{"formula": "MgMn2Ni9", "sg": "No. 123", "xc": "r²SCAN", "DOS(E_F) [per eV per atom]": 0.54}
{"formula": "Lu3C2H", "sg": "No. 71", "xc": "r²SCAN", "DOS(E_F) [per eV per atom]": 0.030}